First-principles data

[HSE06 hybrid DFT] W2SeS2Te in Cm, +0.5% [001] uniaxial strain: calculated smallest direct gap = 0.995 eV
[PET-OMAD-S (machine-learned potential)] MgPt6Ag in Fm-3m: lowest optical phonon at the zone centre (negative if imaginary) = 92.94 cm⁻¹
[r2SCAN meta-GGA] Hf2Ru in P-3m1 (remark: without LO-TO splitting): top optical phonon = 176 cm-1
[r2SCAN meta-GGA] MgMoSe4 in P2/c: energy of formation = -0.55 eV/atom
[HSE06 hybrid DFT] antifluorite Mg2Si, +1% [111] uniaxial strain: lattice constant a = 6.343 Å, density = 1.996 g/cm³, mean distance to the nearest neighbour = 2.741 Å, shortest distance from Si to its first shell of neighbours = 2.741 Å, longest distance from Si to its first shell of neighbours = 2.765 Å, mean transverse strain = -0.169 %; vs experimental value: unstrained Mg2Si (Fm-3m): density = 1.95 g/cm³; unstrained Mg2Si (cubic, Fm-3m): a = 6.338 Å
[rSCAN] Ir2CoAl3 in P-3m1: volume = 12.8 Å³/atom
[r2SCAN meta-GGA] RaSr2Se3 in P-3m1, (11-20)-plane biaxial strain: +1% (remark: without LO-TO splitting): top optical phonon = 176 cm-1
[HSE06 hybrid DFT] IrPt3Si8 in Pm-3m: volume = 15.6 Å³/atom
[optB88-vdW] SrPbCl4 in P4/mmm: hole mass (harmonic mean over directions) = 1.412 m_e, shear modulus (Hill average) = 12.35 GPa, Young's modulus (Hill average) = 33.46 GPa, elastic constant C11 = 54.30 GPa, elastic constant C12 = 37.93 GPa
[optB88-vdW] W3MoSe2Te6 in P3m1, +2.4% uniaxial strain along [1-100]: calculated band gap = 0.23 eV
[GGA-PBEsol] K2MgH3F in Immm, at p = 4.5 GPa: volume = 13.6 Å³/atom
[GGA-PBEsol] SnHg3S4 in P-43m: shear modulus (Hill average) = 2.67 GPa, Young's modulus (Hill average) = 7.88 GPa, elastic constant C11 = 61.71 GPa, elastic constant C12 = 49.28 GPa, elastic constant C44 = 1.39 GPa
[r2SCAN meta-GGA] HfCuAl in P4/nmm: density = 9.001 g/cm³, mean distance to the nearest neighbour = 2.590 Å, lattice constant a = 3.901 Å, lattice constant c = 6.521 Å, mean distance from the Al site to its 9 nearest neighbours = 2.673 Å
[GGA-PBEsol] AgCuF6 in P312, shear strain of +2.4% between the [11-20] and [1-100] directions: largest spin moment on one atom = 0.620 μB, energy relative to the unstrained cell = 0.545 meV/atom, shear stress = 0.607 GPa
[HSE06 hybrid DFT] Ba5Sb2OSe in P4/mmm: lowest optical phonon at the zone centre (negative if imaginary) = -60.02 cm⁻¹
[B1WC] Hg3ZnS2Se2 in Cmm2: volume = 25.2 Å³/atom